Relaxed structures from a DFT study of Co(CH2CHCH2)(CO)3 adsorbed on Co/Si-terminated CoSi(100) precovered with 15.4 H per nm²

They can include metastable forms and reference structures, such as a clean host or a free molecule. Learned potentials proposed many of the starting structures, and made any amorphous part.

A slab (Co64H24Si64), relaxed in rev-vdW-DF2 with the first 64 atoms held:
152
Lattice="12.4992 0 0 0 12.4992 0 0 0 22.5" pbc="T T F"
Co 0 2.219 6
Co 6.25 2.219 6
Co 3.125 5.344 6
Co 9.374 5.344 6
Co 0 8.469 6
Co 6.25 8.469 6
Co 3.125 11.594 6
Co 9.374 11.594 6
Si 0.983 0 6.055
Si 7.232 0 6.055
Si 4.107 3.125 6.055
Si 10.357 3.125 6.055
Si 0.983 6.25 6.055
Si 7.232 6.25 6.055
Si 4.107 9.374 6.055
Si 10.357 9.374 6.055
Si 4.687 0.58 6.874
Si 10.937 0.58 6.874
Co 2.468 1.562 6.929
Co 8.718 1.562 6.929
Si 1.562 3.704 6.874
Si 7.812 3.704 6.874
Co 5.593 4.687 6.929
Co 11.842 4.687 6.929
Si 4.687 6.829 6.874
Si 10.937 6.829 6.874
Co 2.468 7.812 6.929
Co 8.718 7.812 6.929
Si 1.562 9.954 6.874
Si 7.812 9.954 6.874
Co 5.593 10.937 6.929
Co 11.842 10.937 6.929
Co 4.687 2.468 8.21
Co 10.937 2.468 8.21
Co 1.562 5.593 8.21
Co 7.812 5.593 8.21
Co 4.687 8.718 8.21
Co 10.937 8.718 8.21
Co 1.562 11.842 8.21
Co 7.812 11.842 8.21
Si 0.58 1.562 8.264
Si 6.829 1.562 8.264
Si 3.704 4.687 8.264
Si 9.954 4.687 8.264
Si 0.58 7.812 8.264
Si 6.829 7.812 8.264
Si 3.704 10.937 8.264
Si 9.954 10.937 8.264
Co 5.344 0 9.139
Co 11.594 0 9.139
Si 3.125 0.983 9.084
Si 9.374 0.983 9.084
Co 2.219 3.125 9.139
Co 8.469 3.125 9.139
Si 0 4.107 9.084
Si 6.25 4.107 9.084
Co 5.344 6.25 9.139
Co 11.594 6.25 9.139
Si 3.125 7.232 9.084
Si 9.374 7.232 9.084
Co 2.219 9.374 9.139
Co 8.469 9.374 9.139
Si 0 10.357 9.084
Si 6.25 10.357 9.084
Co 6.239 2.207 10.427
Co 12.489 2.207 10.427
Co 3.115 5.332 10.427
Co 9.364 5.332 10.427
Co 6.239 8.456 10.427
Co 12.489 8.456 10.427
Co 3.115 11.581 10.427
Co 9.364 11.581 10.427
Si 0.986 0.004 10.478
Si 7.236 0.004 10.477
Si 4.111 3.128 10.478
Si 10.361 3.129 10.478
Si 0.987 6.253 10.477
Si 7.236 6.253 10.477
Si 4.111 9.378 10.477
Si 10.361 9.378 10.478
Si 4.679 0.562 11.292
Si 10.928 0.562 11.292
Si 1.554 3.687 11.292
Si 7.803 3.687 11.292
Si 4.679 6.812 11.292
Si 10.928 6.812 11.291
Si 1.554 9.937 11.292
Si 7.803 9.937 11.292
Co 2.5 1.551 11.355
Co 8.749 1.551 11.355
Co 5.625 4.676 11.355
Co 11.874 4.676 11.355
Co 2.5 7.801 11.355
Co 8.749 7.801 11.355
Co 5.625 10.926 11.355
Co 11.874 10.926 11.355
Si 0.558 1.489 12.712
Si 6.807 1.49 12.712
Co 4.71 2.471 12.654
Co 10.96 2.471 12.654
Si 3.682 4.614 12.711
Si 9.932 4.614 12.712
Co 1.585 5.595 12.654
Co 7.834 5.596 12.654
Si 0.558 7.739 12.712
Si 6.807 7.739 12.712
Co 4.709 8.72 12.654
Co 10.96 8.72 12.654
Si 3.682 10.864 12.711
Si 9.932 10.864 12.712
Co 1.585 11.845 12.654
Co 7.835 11.845 12.654
Si 3.168 0.919 13.535
Si 9.417 0.919 13.534
Co 2.117 3.019 13.493
Co 8.366 3.019 13.493
Si 0.043 4.044 13.535
Si 6.293 4.044 13.535
Co 5.241 6.144 13.493
Co 11.491 6.145 13.493
Si 3.168 7.169 13.535
Si 9.418 7.169 13.534
Co 2.117 9.269 13.494
Co 8.366 9.269 13.493
Si 0.043 10.294 13.534
Si 6.293 10.293 13.534
Co 5.242 12.393 13.493
Co 11.491 12.394 13.493
H 5.096 2.93 14.131
H 11.346 2.931 14.131
H 1.971 6.055 14.131
H 8.22 6.055 14.131
H 5.094 9.178 14.131
H 11.346 9.18 14.131
H 1.972 12.304 14.131
H 8.22 12.304 14.131
H 4.433 0.383 14.708
H 10.682 0.382 14.707
H 2.503 1.965 14.671
H 8.754 1.966 14.671
H 1.308 3.507 14.708
H 7.558 3.509 14.707
H 5.628 5.09 14.671
H 11.877 5.091 14.671
H 4.433 6.632 14.708
H 10.684 6.634 14.708
H 2.503 8.215 14.671
H 8.753 8.215 14.67
H 1.31 9.759 14.708
H 7.557 9.757 14.707
H 5.629 11.339 14.671
H 11.878 11.34 14.67

A slab (Co64H24Si64), relaxed in rev-vdW-DF2 with the first 64 atoms held:
152
Lattice="12.4992 0 0 0 12.4992 0 0 0 22.5" pbc="T T F"
Co 0 2.219 6
Co 6.25 2.219 6
Co 3.125 5.344 6
Co 9.374 5.344 6
Co 0 8.469 6
Co 6.25 8.469 6
Co 3.125 11.594 6
Co 9.374 11.594 6
Si 0.983 0 6.055
Si 7.232 0 6.055
Si 4.107 3.125 6.055
Si 10.357 3.125 6.055
Si 0.983 6.25 6.055
Si 7.232 6.25 6.055
Si 4.107 9.374 6.055
Si 10.357 9.374 6.055
Si 4.687 0.58 6.874
Si 10.937 0.58 6.874
Co 2.468 1.562 6.929
Co 8.718 1.562 6.929
Si 1.562 3.704 6.874
Si 7.812 3.704 6.874
Co 5.593 4.687 6.929
Co 11.842 4.687 6.929
Si 4.687 6.829 6.874
Si 10.937 6.829 6.874
Co 2.468 7.812 6.929
Co 8.718 7.812 6.929
Si 1.562 9.954 6.874
Si 7.812 9.954 6.874
Co 5.593 10.937 6.929
Co 11.842 10.937 6.929
Co 4.687 2.468 8.21
Co 10.937 2.468 8.21
Co 1.562 5.593 8.21
Co 7.812 5.593 8.21
Co 4.687 8.718 8.21
Co 10.937 8.718 8.21
Co 1.562 11.842 8.21
Co 7.812 11.842 8.21
Si 0.58 1.562 8.264
Si 6.829 1.562 8.264
Si 3.704 4.687 8.264
Si 9.954 4.687 8.264
Si 0.58 7.812 8.264
Si 6.829 7.812 8.264
Si 3.704 10.937 8.264
Si 9.954 10.937 8.264
Co 5.344 0 9.139
Co 11.594 0 9.139
Si 3.125 0.983 9.084
Si 9.374 0.983 9.084
Co 2.219 3.125 9.139
Co 8.469 3.125 9.139
Si 0 4.107 9.084
Si 6.25 4.107 9.084
Co 5.344 6.25 9.139
Co 11.594 6.25 9.139
Si 3.125 7.232 9.084
Si 9.374 7.232 9.084
Co 2.219 9.374 9.139
Co 8.469 9.374 9.139
Si 0 10.357 9.084
Si 6.25 10.357 9.084
Co 6.239 2.207 10.427
Co 12.489 2.207 10.427
Co 3.114 5.332 10.427
Co 9.364 5.332 10.427
Co 6.239 8.457 10.427
Co 12.489 8.457 10.427
Co 3.114 11.581 10.427
Co 9.364 11.581 10.427
Si 0.987 0.004 10.478
Si 7.236 0.004 10.478
Si 4.111 3.129 10.478
Si 10.361 3.129 10.478
Si 0.987 6.253 10.478
Si 7.236 6.253 10.478
Si 4.111 9.378 10.478
Si 10.361 9.379 10.478
Si 4.679 0.562 11.292
Si 10.928 0.563 11.292
Si 1.554 3.687 11.292
Si 7.804 3.687 11.291
Si 4.679 6.812 11.292
Si 10.928 6.812 11.292
Si 1.554 9.937 11.292
Si 7.804 9.937 11.292
Co 2.499 1.552 11.355
Co 8.749 1.552 11.355
Co 5.624 4.676 11.355
Co 11.874 4.677 11.355
Co 2.499 7.801 11.355
Co 8.749 7.801 11.355
Co 5.624 10.926 11.355
Co 11.874 10.926 11.355
Si 0.558 1.489 12.713
Si 6.807 1.489 12.713
Co 4.71 2.471 12.655
Co 10.959 2.471 12.655
Si 3.682 4.614 12.713
Si 9.932 4.614 12.713
Co 1.585 5.596 12.655
Co 7.835 5.595 12.655
Si 0.558 7.739 12.713
Si 6.807 7.739 12.713
Co 4.71 8.72 12.654
Co 10.959 8.72 12.655
Si 3.682 10.864 12.712
Si 9.932 10.864 12.713
Co 1.585 11.845 12.654
Co 7.835 11.845 12.655
Si 3.169 0.919 13.533
Si 9.418 0.92 13.534
Co 2.117 3.019 13.493
Co 8.367 3.02 13.493
Si 0.044 4.044 13.533
Si 6.294 4.044 13.533
Co 5.243 6.144 13.493
Co 11.492 6.144 13.493
Si 3.169 7.169 13.533
Si 9.418 7.169 13.533
Co 2.118 9.269 13.493
Co 8.367 9.269 13.493
Si 0.044 10.294 13.534
Si 6.293 10.294 13.534
Co 5.242 12.394 13.493
Co 11.492 12.395 13.493
H 5.099 2.931 14.132
H 11.349 2.931 14.132
H 1.974 6.056 14.132
H 8.224 6.056 14.132
H 5.1 9.181 14.132
H 11.35 9.181 14.132
H 1.974 12.305 14.132
H 8.226 12.307 14.132
H 4.434 0.383 14.706
H 10.684 0.385 14.708
H 2.506 1.966 14.672
H 8.755 1.969 14.672
H 1.309 3.508 14.706
H 7.561 3.508 14.707
H 5.631 5.091 14.672
H 11.879 5.091 14.672
H 4.434 6.633 14.706
H 10.684 6.633 14.707
H 2.506 8.217 14.671
H 8.755 8.216 14.672
H 1.308 9.758 14.706
H 7.559 9.758 14.706
H 5.63 11.342 14.672
H 11.88 11.342 14.671

A slab (Co64H24Si64), relaxed in rev-vdW-DF2 with the first 64 atoms held:
152
Lattice="12.4992 0 0 0 12.4992 0 0 0 22.5" pbc="T T F"
Co 0 2.219 6
Co 6.25 2.219 6
Co 3.125 5.344 6
Co 9.374 5.344 6
Co 0 8.469 6
Co 6.25 8.469 6
Co 3.125 11.594 6
Co 9.374 11.594 6
Si 0.983 0 6.055
Si 7.232 0 6.055
Si 4.107 3.125 6.055
Si 10.357 3.125 6.055
Si 0.983 6.25 6.055
Si 7.232 6.25 6.055
Si 4.107 9.374 6.055
Si 10.357 9.374 6.055
Si 4.687 0.58 6.874
Si 10.937 0.58 6.874
Co 2.468 1.562 6.929
Co 8.718 1.562 6.929
Si 1.562 3.704 6.874
Si 7.812 3.704 6.874
Co 5.593 4.687 6.929
Co 11.842 4.687 6.929
Si 4.687 6.829 6.874
Si 10.937 6.829 6.874
Co 2.468 7.812 6.929
Co 8.718 7.812 6.929
Si 1.562 9.954 6.874
Si 7.812 9.954 6.874
Co 5.593 10.937 6.929
Co 11.842 10.937 6.929
Co 4.687 2.468 8.21
Co 10.937 2.468 8.21
Co 1.562 5.593 8.21
Co 7.812 5.593 8.21
Co 4.687 8.718 8.21
Co 10.937 8.718 8.21
Co 1.562 11.842 8.21
Co 7.812 11.842 8.21
Si 0.58 1.562 8.264
Si 6.829 1.562 8.264
Si 3.704 4.687 8.264
Si 9.954 4.687 8.264
Si 0.58 7.812 8.264
Si 6.829 7.812 8.264
Si 3.704 10.937 8.264
Si 9.954 10.937 8.264
Co 5.344 0 9.139
Co 11.594 0 9.139
Si 3.125 0.983 9.084
Si 9.374 0.983 9.084
Co 2.219 3.125 9.139
Co 8.469 3.125 9.139
Si 0 4.107 9.084
Si 6.25 4.107 9.084
Co 5.344 6.25 9.139
Co 11.594 6.25 9.139
Si 3.125 7.232 9.084
Si 9.374 7.232 9.084
Co 2.219 9.374 9.139
Co 8.469 9.374 9.139
Si 0 10.357 9.084
Si 6.25 10.357 9.084
Co 6.239 2.207 10.427
Co 12.489 2.207 10.427
Co 3.115 5.331 10.427
Co 9.364 5.331 10.427
Co 6.239 8.456 10.427
Co 12.489 8.456 10.427
Co 3.115 11.581 10.427
Co 9.364 11.581 10.427
Si 0.986 0.004 10.477
Si 7.236 0.004 10.477
Si 4.111 3.128 10.478
Si 10.361 3.128 10.478
Si 0.987 6.253 10.477
Si 7.236 6.253 10.477
Si 4.111 9.378 10.478
Si 10.361 9.378 10.478
Si 4.678 0.562 11.292
Si 10.928 0.562 11.292
Si 1.554 3.687 11.292
Si 7.804 3.687 11.292
Si 4.679 6.812 11.291
Si 10.928 6.812 11.291
Si 1.554 9.937 11.291
Si 7.804 9.937 11.291
Co 2.5 1.551 11.355
Co 8.749 1.551 11.355
Co 5.625 4.676 11.355
Co 11.874 4.676 11.355
Co 2.5 7.801 11.355
Co 8.749 7.801 11.355
Co 5.625 10.926 11.355
Co 11.874 10.926 11.355
Si 0.557 1.489 12.712
Si 6.807 1.489 12.712
Co 4.71 2.471 12.654
Co 10.959 2.471 12.654
Si 3.682 4.614 12.712
Si 9.932 4.614 12.712
Co 1.585 5.596 12.654
Co 7.834 5.596 12.654
Si 0.557 7.739 12.711
Si 6.807 7.739 12.711
Co 4.71 8.72 12.654
Co 10.96 8.72 12.654
Si 3.682 10.864 12.712
Si 9.932 10.864 12.712
Co 1.585 11.845 12.654
Co 7.835 11.845 12.654
Si 3.168 0.919 13.535
Si 9.418 0.919 13.535
Co 2.116 3.019 13.493
Co 8.366 3.019 13.493
Si 0.043 4.044 13.534
Si 6.293 4.044 13.534
Co 5.241 6.144 13.493
Co 11.491 6.144 13.493
Si 3.168 7.169 13.534
Si 9.418 7.169 13.534
Co 2.117 9.269 13.493
Co 8.366 9.269 13.493
Si 0.044 10.293 13.535
Si 6.293 10.293 13.535
Co 5.241 12.394 13.493
Co 11.491 12.394 13.493
H 5.095 2.931 14.131
H 11.345 2.931 14.131
H 1.971 6.055 14.131
H 8.221 6.055 14.131
H 5.096 9.18 14.131
H 11.346 9.18 14.131
H 1.971 12.304 14.131
H 8.22 12.304 14.131
H 4.432 0.383 14.708
H 10.681 0.383 14.708
H 2.503 1.966 14.671
H 8.753 1.966 14.671
H 1.308 3.508 14.708
H 7.557 3.508 14.708
H 5.628 5.091 14.671
H 11.878 5.091 14.671
H 4.434 6.633 14.708
H 10.683 6.633 14.708
H 2.504 8.215 14.671
H 8.753 8.215 14.671
H 1.309 9.758 14.708
H 7.558 9.758 14.708
H 5.629 11.34 14.67
H 11.879 11.34 14.67

A slab (C6Co65H29O3Si64), relaxed in rev-vdW-DF2 with the first 64 atoms held:
167
Lattice="12.4992 0 0 0 12.4992 0 0 0 27.5" pbc="T T F"
Co 0 2.219 6
Co 6.25 2.219 6
Co 3.125 5.344 6
Co 9.374 5.344 6
Co 0 8.469 6
Co 6.25 8.469 6
Co 3.125 11.594 6
Co 9.374 11.594 6
Si 0.983 0 6.055
Si 7.232 0 6.055
Si 4.107 3.125 6.055
Si 10.357 3.125 6.055
Si 0.983 6.25 6.055
Si 7.232 6.25 6.055
Si 4.107 9.374 6.055
Si 10.357 9.374 6.055
Si 4.687 0.58 6.874
Si 10.937 0.58 6.874
Co 2.468 1.562 6.929
Co 8.718 1.562 6.929
Si 1.562 3.704 6.874
Si 7.812 3.704 6.874
Co 5.593 4.687 6.929
Co 11.842 4.687 6.929
Si 4.687 6.829 6.874
Si 10.937 6.829 6.874
Co 2.468 7.812 6.929
Co 8.718 7.812 6.929
Si 1.562 9.954 6.874
Si 7.812 9.954 6.874
Co 5.593 10.937 6.929
Co 11.842 10.937 6.929
Co 4.687 2.468 8.21
Co 10.937 2.468 8.21
Co 1.562 5.593 8.21
Co 7.812 5.593 8.21
Co 4.687 8.718 8.21
Co 10.937 8.718 8.21
Co 1.562 11.842 8.21
Co 7.812 11.842 8.21
Si 0.58 1.562 8.264
Si 6.829 1.562 8.264
Si 3.704 4.687 8.264
Si 9.954 4.687 8.264
Si 0.58 7.812 8.264
Si 6.829 7.812 8.264
Si 3.704 10.937 8.264
Si 9.954 10.937 8.264
Co 5.344 0 9.138
Co 11.594 0 9.138
Si 3.125 0.983 9.084
Si 9.374 0.983 9.084
Co 2.219 3.125 9.138
Co 8.469 3.125 9.138
Si 0 4.107 9.084
Si 6.25 4.107 9.084
Co 5.344 6.25 9.138
Co 11.594 6.25 9.138
Si 3.125 7.232 9.084
Si 9.374 7.232 9.084
Co 2.219 9.374 9.138
Co 8.469 9.374 9.138
Si 0 10.357 9.084
Si 6.25 10.357 9.084
Co 6.251 2.205 10.414
Co 12.495 2.217 10.43
Co 3.122 5.335 10.427
Co 9.386 5.339 10.422
Co 6.251 8.453 10.42
Co 12.488 8.469 10.425
Co 3.114 11.583 10.434
Co 9.36 11.579 10.422
Si 0.981 0.026 10.48
Si 7.235 0.001 10.475
Si 4.118 3.141 10.477
Si 10.366 3.147 10.473
Si 7.248 6.248 10.474
Si 0.989 6.261 10.482
Si 4.117 9.383 10.473
Si 10.356 9.379 10.476
Si 4.678 0.569 11.278
Si 10.931 0.561 11.278
Co 8.756 1.547 11.343
Si 1.553 3.695 11.31
Si 7.815 3.678 11.278
Si 4.685 6.814 11.279
Si 10.94 6.812 11.295
Si 1.555 9.95 11.288
Si 7.8 9.936 11.288
Co 2.477 1.59 11.361
Co 5.617 4.697 11.365
Co 11.885 4.683 11.356
Co 2.48 7.821 11.365
Co 8.74 7.8 11.354
Co 5.608 10.927 11.362
Co 11.864 10.924 11.352
Co 4.747 2.454 12.619
Co 10.976 2.468 12.625
Co 7.893 5.55 12.611
Co 4.719 8.681 12.603
Co 10.962 8.727 12.649
Co 1.547 11.848 12.623
Co 7.825 11.836 12.647
Si 6.827 1.482 12.704
Si 3.705 4.612 12.715
Co 1.604 5.567 12.654
Si 6.831 7.729 12.747
Si 0.569 7.757 12.7
Si 3.674 10.88 12.745
Si 9.926 10.867 12.713
Si 0.57 1.552 12.765
Si 10.007 4.626 12.792
Si 3.168 0.921 13.482
Si 9.419 0.918 13.517
Co 8.397 3.02 13.468
Si 6.342 4.04 13.509
Co 11.567 6.181 13.48
Si 3.17 7.176 13.504
Si 9.438 7.161 13.494
Co 8.364 9.268 13.488
Si 0.012 10.322 13.534
Si 6.294 10.291 13.532
Co 5.234 12.4 13.484
Co 11.482 12.414 13.473
Co 2.242 3.039 13.648
Si 0.077 4.067 13.628
Co 5.303 6.179 13.576
Co 2.164 9.316 13.575
H 11.111 2.796 14.082
H 5.236 2.912 14.072
H 8.286 6.022 14.09
H 2.013 6.054 14.091
H 5.159 9.193 14.096
H 11.346 9.187 14.125
H 8.228 12.311 14.118
H 1.987 12.36 14.1
H 6.254 7.11 14.367
H 3.11 10.258 14.363
H 8.759 8.202 14.649
H 4.449 0.429 14.699
H 10.688 0.402 14.696
H 8.756 1.964 14.651
H 7.627 3.534 14.694
H 5.643 5.061 14.674
H 4.327 6.543 14.712
H 2.499 8.194 14.682
H 1.18 9.688 14.706
H 7.603 9.779 14.716
H 5.624 11.355 14.662
H 11.873 11.378 14.665
H 12.037 6.648 14.93
H 11.285 6.18 15.044
C 3.015 3.154 15.249
O 3.915 3.17 16.014
Co 0.911 3.403 15.957
C 11.659 3.652 16.112
C 0.896 1.657 16.169
H 1.127 6.241 16.197
H 2.717 5.309 16.3
O 0.92 0.538 16.447
O 10.558 3.758 16.453
C 1.652 5.344 16.527
C 1.127 4.612 17.607
H 2.735 3.157 17.839
C 1.671 3.359 17.957
H 0.18 4.925 18.054
H 1.139 2.747 18.687

A slab (C6Co65H29O3Si64), relaxed in rev-vdW-DF2 with the first 64 atoms held:
167
Lattice="12.4992 0 0 0 12.4992 0 0 0 27.5" pbc="T T F"
Co 0 2.219 6
Co 6.25 2.219 6
Co 3.125 5.344 6
Co 9.374 5.344 6
Co 0 8.469 6
Co 6.25 8.469 6
Co 3.125 11.594 6
Co 9.374 11.594 6
Si 0.983 0 6.055
Si 7.232 0 6.055
Si 4.107 3.125 6.055
Si 10.357 3.125 6.055
Si 0.983 6.25 6.055
Si 7.232 6.25 6.055
Si 4.107 9.374 6.055
Si 10.357 9.374 6.055
Si 4.687 0.58 6.874
Si 10.937 0.58 6.874
Co 2.468 1.562 6.929
Co 8.718 1.562 6.929
Si 1.562 3.704 6.874
Si 7.812 3.704 6.874
Co 5.593 4.687 6.929
Co 11.842 4.687 6.929
Si 4.687 6.829 6.874
Si 10.937 6.829 6.874
Co 2.468 7.812 6.929
Co 8.718 7.812 6.929
Si 1.562 9.954 6.874
Si 7.812 9.954 6.874
Co 5.593 10.937 6.929
Co 11.842 10.937 6.929
Co 4.687 2.468 8.21
Co 10.937 2.468 8.21
Co 1.562 5.593 8.21
Co 7.812 5.593 8.21
Co 4.687 8.718 8.21
Co 10.937 8.718 8.21
Co 1.562 11.842 8.21
Co 7.812 11.842 8.21
Si 0.58 1.562 8.264
Si 6.829 1.562 8.264
Si 3.704 4.687 8.264
Si 9.954 4.687 8.264
Si 0.58 7.812 8.264
Si 6.829 7.812 8.264
Si 3.704 10.937 8.264
Si 9.954 10.937 8.264
Co 5.344 0 9.138
Co 11.594 0 9.138
Si 3.125 0.983 9.084
Si 9.374 0.983 9.084
Co 2.219 3.125 9.138
Co 8.469 3.125 9.138
Si 0 4.107 9.084
Si 6.25 4.107 9.084
Co 5.344 6.25 9.138
Co 11.594 6.25 9.138
Si 3.125 7.232 9.084
Si 9.374 7.232 9.084
Co 2.219 9.374 9.138
Co 8.469 9.374 9.138
Si 0 10.357 9.084
Si 6.25 10.357 9.084
Co 6.24 2.207 10.427
Co 12.489 2.206 10.427
Co 3.113 5.33 10.428
Co 9.364 5.331 10.427
Co 6.24 8.457 10.427
Co 12.488 8.456 10.426
Co 3.115 11.583 10.426
Co 9.364 11.581 10.428
Si 0.986 0.004 10.477
Si 7.236 0.004 10.478
Si 4.111 3.128 10.478
Si 10.36 3.128 10.477
Si 0.985 6.253 10.478
Si 7.236 6.254 10.479
Si 4.112 9.38 10.476
Si 10.36 9.378 10.478
Si 4.679 0.563 11.292
Si 10.928 0.561 11.293
Si 1.554 3.687 11.293
Si 7.803 3.687 11.292
Si 4.679 6.813 11.289
Si 10.927 6.812 11.292
Co 2.499 7.802 11.35
Si 1.553 9.939 11.288
Si 7.803 9.937 11.293
Co 2.5 1.551 11.355
Co 8.749 1.551 11.356
Co 5.624 4.676 11.356
Co 11.874 4.676 11.354
Co 8.749 7.801 11.357
Co 5.625 10.927 11.355
Co 11.873 10.926 11.355
Co 4.71 8.721 12.65
Si 0.557 1.487 12.711
Si 6.807 1.489 12.713
Co 4.71 2.471 12.656
Co 10.959 2.47 12.654
Si 3.68 4.614 12.709
Si 9.931 4.614 12.711
Co 1.581 5.599 12.658
Co 7.835 5.596 12.656
Si 0.557 7.741 12.711
Si 6.807 7.74 12.715
Co 10.959 8.72 12.656
Si 3.684 10.866 12.711
Si 9.932 10.862 12.714
Co 1.585 11.845 12.653
Co 7.834 11.844 12.656
Si 3.169 0.918 13.536
Si 9.418 0.918 13.535
Co 2.116 3.018 13.493
Co 8.366 3.019 13.495
Si 0.039 4.044 13.532
Si 6.293 4.044 13.533
Co 5.239 6.146 13.491
Co 11.489 6.143 13.492
Si 3.167 7.172 13.523
Si 9.417 7.171 13.539
Co 2.12 9.274 13.482
Co 8.365 9.269 13.496
Si 0.045 10.29 13.536
Si 6.291 10.293 13.538
Co 5.242 12.394 13.496
Co 11.492 12.392 13.495
H 5.098 2.934 14.134
H 11.345 2.928 14.132
H 1.959 6.066 14.135
H 8.222 6.056 14.133
H 5.092 9.179 14.127
H 11.35 9.173 14.134
H 1.971 12.305 14.131
H 8.22 12.303 14.133
H 4.438 0.385 14.712
H 10.682 0.38 14.71
H 2.507 1.965 14.673
H 8.753 1.964 14.672
H 1.283 3.483 14.701
H 7.556 3.507 14.71
H 5.631 5.098 14.669
H 11.873 5.087 14.672
H 10.675 6.63 14.705
H 4.441 6.653 14.701
H 2.507 8.228 14.653
H 8.752 8.219 14.676
H 1.336 9.77 14.705
H 7.553 9.753 14.711
H 5.622 11.338 14.673
H 11.882 11.337 14.673
H 3.198 4.822 15.773
O 0.306 7.771 16.67
C 3.167 4.815 16.865
O 4.637 8.692 16.861
H 1.017 4.552 16.996
C 1.296 7.311 17.047
H 5.236 5.411 17.136
C 3.894 7.86 17.16
C 1.943 4.678 17.561
C 4.301 5.154 17.639
Co 2.775 6.606 17.702
H 1.93 4.274 18.574
H 4.403 4.774 18.656
C 2.669 6.809 19.487
O 2.586 6.998 20.62

A slab (C6Co65H29O3Si64), relaxed in rev-vdW-DF2 with the first 64 atoms held:
167
Lattice="12.4992 0 0 0 12.4992 0 0 0 27.5" pbc="T T F"
Co 0 2.219 6
Co 6.25 2.219 6
Co 3.125 5.344 6
Co 9.374 5.344 6
Co 0 8.469 6
Co 6.25 8.469 6
Co 3.125 11.594 6
Co 9.374 11.594 6
Si 0.983 0 6.055
Si 7.232 0 6.055
Si 4.107 3.125 6.055
Si 10.357 3.125 6.055
Si 0.983 6.25 6.055
Si 7.232 6.25 6.055
Si 4.107 9.374 6.055
Si 10.357 9.374 6.055
Si 4.687 0.58 6.874
Si 10.937 0.58 6.874
Co 2.468 1.562 6.929
Co 8.718 1.562 6.929
Si 1.562 3.704 6.874
Si 7.812 3.704 6.874
Co 5.593 4.687 6.929
Co 11.842 4.687 6.929
Si 4.687 6.829 6.874
Si 10.937 6.829 6.874
Co 2.468 7.812 6.929
Co 8.718 7.812 6.929
Si 1.562 9.954 6.874
Si 7.812 9.954 6.874
Co 5.593 10.937 6.929
Co 11.842 10.937 6.929
Co 4.687 2.468 8.21
Co 10.937 2.468 8.21
Co 1.562 5.593 8.21
Co 7.812 5.593 8.21
Co 4.687 8.718 8.21
Co 10.937 8.718 8.21
Co 1.562 11.842 8.21
Co 7.812 11.842 8.21
Si 0.58 1.562 8.264
Si 6.829 1.562 8.264
Si 3.704 4.687 8.264
Si 9.954 4.687 8.264
Si 0.58 7.812 8.264
Si 6.829 7.812 8.264
Si 3.704 10.937 8.264
Si 9.954 10.937 8.264
Co 5.344 0 9.138
Co 11.594 0 9.138
Si 3.125 0.983 9.084
Si 9.374 0.983 9.084
Co 2.219 3.125 9.138
Co 8.469 3.125 9.138
Si 0 4.107 9.084
Si 6.25 4.107 9.084
Co 5.344 6.25 9.138
Co 11.594 6.25 9.138
Si 3.125 7.232 9.084
Si 9.374 7.232 9.084
Co 2.219 9.374 9.138
Co 8.469 9.374 9.138
Si 0 10.357 9.084
Si 6.25 10.357 9.084
Co 6.24 2.207 10.427
Co 12.489 2.206 10.427
Co 3.113 5.33 10.427
Co 9.365 5.331 10.427
Co 6.24 8.457 10.427
Co 12.488 8.456 10.427
Co 3.115 11.582 10.427
Co 9.364 11.581 10.428
Si 0.986 0.004 10.478
Si 7.236 0.004 10.478
Si 4.111 3.128 10.478
Si 10.361 3.128 10.477
Si 0.986 6.253 10.478
Si 7.237 6.254 10.478
Si 4.112 9.38 10.476
Si 10.36 9.378 10.479
Si 4.679 0.563 11.293
Si 10.929 0.561 11.293
Si 1.554 3.687 11.293
Si 7.804 3.687 11.291
Si 4.679 6.813 11.288
Si 10.928 6.812 11.292
Si 1.553 9.938 11.289
Si 7.804 9.937 11.293
Co 2.5 1.551 11.356
Co 8.75 1.551 11.356
Co 5.625 4.675 11.354
Co 11.875 4.675 11.354
Co 2.499 7.802 11.351
Co 8.75 7.801 11.356
Co 5.625 10.927 11.355
Co 11.874 10.925 11.356
Co 4.711 8.722 12.65
Si 0.558 1.488 12.712
Si 6.808 1.488 12.713
Co 4.71 2.47 12.656
Co 10.96 2.47 12.655
Si 3.681 4.614 12.708
Si 9.932 4.614 12.711
Co 1.583 5.598 12.658
Co 7.836 5.596 12.654
Si 0.558 7.74 12.712
Si 6.808 7.74 12.714
Co 10.96 8.72 12.656
Si 3.684 10.865 12.712
Si 9.933 10.863 12.714
Co 1.585 11.845 12.654
Co 7.835 11.844 12.656
Si 3.169 0.918 13.536
Si 9.419 0.918 13.536
Co 2.117 3.019 13.495
Co 8.367 3.019 13.495
Si 0.04 4.044 13.533
Si 6.295 4.043 13.531
Co 5.242 6.147 13.485
Co 11.489 6.143 13.492
Si 3.168 7.171 13.525
Si 9.418 7.171 13.538
Co 2.12 9.272 13.485
Co 8.366 9.269 13.496
Si 0.046 10.29 13.537
Si 6.292 10.293 13.538
Co 5.242 12.394 13.496
Co 11.492 12.392 13.495
H 5.099 2.935 14.134
H 11.345 2.929 14.132
H 1.967 6.061 14.136
H 8.222 6.055 14.132
H 5.093 9.179 14.127
H 11.349 9.174 14.135
H 1.971 12.304 14.132
H 8.22 12.303 14.133
H 4.438 0.385 14.712
H 10.683 0.381 14.71
H 2.507 1.965 14.673
H 8.754 1.964 14.672
H 1.29 3.493 14.705
H 7.557 3.508 14.709
H 5.639 5.1 14.663
H 11.876 5.088 14.673
H 10.672 6.627 14.705
H 4.445 6.651 14.697
H 2.512 8.227 14.656
H 8.752 8.218 14.675
H 1.329 9.761 14.708
H 7.554 9.753 14.711
H 5.623 11.338 14.673
H 11.882 11.337 14.673
H 3.4 4.724 15.783
O 0.428 7.533 16.693
O 4.701 8.675 16.85
C 3.419 4.723 16.875
H 1.295 4.338 17.101
H 5.46 5.437 17.058
C 1.44 7.121 17.066
C 4.005 7.807 17.158
C 2.235 4.522 17.625
C 4.563 5.132 17.599
Co 2.96 6.496 17.713
H 2.289 4.127 18.64
H 4.726 4.769 18.615
C 2.875 6.703 19.498
O 2.797 6.891 20.632
